DFT results

Within PET-OMat-S (machine-learned potential), Cd₂Hg₂ZnS₅ (space group I-4m2, tetragonal) is found to have a formation enthalpy of -0.46 eV atom⁻¹. Within vdW-DF2, CaWS4 (space group I41/a) is found to have a formation enthalpy of -1.34 eV atom⁻¹. Within HSE06, Ca₂Ag (space group I4/mcm, tetragonal) is found to have a formation enthalpy of -0.20 eV atom⁻¹. Within optB88-vdW, OsPdAs (space group F-43m, cubic) is found to have a formation enthalpy of 0.32 eV atom⁻¹. YPdAs (space group F-43m, cubic) was studied in r2SCAN, where its formation enthalpy equals -1.23 eV atom⁻¹. Zr₂AlN (space group R-3m, rhombohedral) was studied in r2SCAN+rVV10 (remark: doubtful: it includes the strain energy of another functional's geometry), where its formation enthalpy equals -1.21 eV atom⁻¹. Ti₂Pt₂GePb (space group R3m, rhombohedral) was studied in rSCAN, where its formation enthalpy equals -0.76 eV atom⁻¹. Within r2SCAN, NaAuO2 (space group Cmcm) is found to have a formation enthalpy of -0.85 eV atom⁻¹. Within r2SCAN+rVV10, Mn₂AlGe (space group I4mm, tetragonal) (remark: doubtful: it includes the strain energy of another functional's geometry) is found to have a formation enthalpy of 0.03 eV atom⁻¹. ordered Hg₀.₆Zn₀.₄Te (space group I-4m2, tetragonal) was studied in r2SCAN, where its formation enthalpy equals -0.33 eV atom⁻¹. ordered Mg₀.₅Zn₀.₅Ti (space group P4mm, tetragonal) was studied in HSE06, where its formation enthalpy equals -0.05 eV atom⁻¹. Sr₂NiAuN (space group P4/mmm, tetragonal) was studied in PET-OMat-S (machine-learned potential), where its formation enthalpy equals -0.65 eV atom⁻¹. Within optPBE-vdW, LiBGeO₄ (space group I-4, tetragonal) is found to have a formation enthalpy of -2.26 eV atom⁻¹. Ta₆NiPt (space group Pm-3, cubic) was studied in RPA@r2SCAN, where its formation enthalpy equals -0.22 eV atom⁻¹. Within SCAN, Cs₂RbTlF₄ (space group P2/m, monoclinic) (remark: doubtful: it includes the strain energy of another functional's geometry) is found to have a formation enthalpy of -2.60 eV atom⁻¹. TiTeSe (space group Cm, monoclinic) was studied in HSE06+D3(BJ), where its formation enthalpy equals -1.05 eV atom⁻¹. Within r2SCAN+SOC, Sn₂CGe (space group P-4m2, tetragonal) (remark: doubtful: it includes the strain energy of another functional's geometry) is found to have a formation enthalpy of 0.58 eV atom⁻¹. Within HSE06, LiTlHfF₆ (space group P312, trigonal) is found to have a formation enthalpy of -3.32 eV atom⁻¹. Within PBEsol, CoAg₅ (space group Cmmm, orthorhombic) (remark: not the ground state) is found to have a formation enthalpy of 0.25 eV atom⁻¹. Within RPA@r2SCAN, TiSiC₂ (space group P6₃mc, hexagonal) is found to have a formation enthalpy of -0.13 eV atom⁻¹. HgCd₃Se₂Te₂ (space group Cmm2, orthorhombic) was studied in PBEsol, where its formation enthalpy equals -0.38 eV atom⁻¹. Within r2SCAN, KAgTl₂O₂ (space group Cm, monoclinic) is found to have a formation enthalpy of -0.69 eV atom⁻¹. Within r2SCAN, In4GeO8 (space group C2/m) is found to have a formation enthalpy of -1.71 eV atom⁻¹. PdNiP (space group P-62m, hexagonal) was studied in r2SCAN+rVV10, where its formation enthalpy equals -0.49 eV atom⁻¹.